First-principles data

According to PBEsol on HSE06 geometries, Mn on the La site (Mn_{La}) in hexagonal lanthanum(III) oxide (charge +1, spin 3/2, about Cs symmetry, nucleus: Mn with 4 O at 1.76 to 1.83 Å, part of the defect and with the most spin) (remark: not checked against measurements; this charge is never the stable one) has an e²Qq/h (⁵⁵Mn) of 66.4 MHz.
According to r²SCAN, an O atom (bonded to 3 In and 1 Ga; 2.66 Å from the defect) at an O vacancy holding one H (charge +1; as H on metal; the missing O was bonded to 2 In and 2 Ga; nearest metals Ga at 1.9 Å, In at 2.3 Å, Ga at 2.4 Å, In at 2.5 Å and Ga at 3.4 Å) in amorphous In-Ga-O with In:Ga = 3:1 (remark: not checked against measurements; a learned potential made the glass; the structure isn't a minimum in HSE06; includes a lasting rearrangement of the glass; without the cell's charged background, about 0.2 eV higher per unit of positive charge; with the core hole its sign may differ) has an initial-state contribution to the O 1s binding energy shift from the average over O atoms in the defect-free film of 0.10 eV and an initial-state chemical shift of the O 1s XPS binding energy from the same atom's defect-free value of 0.13 eV.
At the PBEsol ΔSCF on r2SCAN+rVV10 geometries level, a surface In atom (bonded to 3 P, and to N of the adsorbate; 0.3 Å below the adsorbate-free surface's top heavy atom) beside intact adsorbed SiMe3(NHSiMe3) on clean (110) surface of InP (coverage 0.68 per nm²) (remark: its lab check passed, but had no case like this) shows an In 3d5/2 binding energy shift relative to the substrate peak of 0.11 eV.
At the LAK with a full core hole on r2SCAN geometries level, an O atom (neighbours Ga at 1.82 Å (which has 4 O), Ga at 1.91 Å (4 O), Ga at 1.92 Å (4 O); 1.72 Å from the defect) at an O vacancy (charge +2; the missing O was bonded to 2 Ga and 1 Zn; nearest metals Ga at 1.8 Å, Zn at 2.3 Å, Ga at 2.4 Å, Ga at 3.1 Å and Ga at 3.1 Å) in amorphous Ga-Zn-O with Ga:Zn = 2:1 (1 eV broadening, energy scale calibrated to ZnO's measured peak) (remark: not checked against measurements; a learned potential made the glass) shows an O K-edge absorption intensity at the top of peak 1 of 2 (as a cross section) of 1.57 Mb and an O K-edge XAS intensity at the top of peak 2 of 2 (as a cross section) of 0.62 Mb.